Computed values

At the DFT-PBE level, a (10-10) film of Al6C3SeS2 (about 10 Å thick ({11-20} on the underlying hexagonal axes), with Sc for the outermost Al) shows an electron affinity of 1.86 eV.
According to DFT-PBE, TaV intermetallic (space group Cmmm) has a lattice constant a of 3.213 Å, a lattice constant b of 4.594 Å, a lattice constant c of 4.356 Å, a density of 11.98 g/cm³, a mean distance to the nearest neighbour of 2.706 Å and a shortest distance between two atoms of 2.706 Å.
According to PBE+D3(BJ), a two-dimensional structure of 2H-GaS (2-layer) has an electron affinity of 3.91 eV.
At the RPBE level, the Re(Mo) defect in a sheet of molybdenum sulfide MoS2 (1 out of 12) shows a work function of 4.07 eV.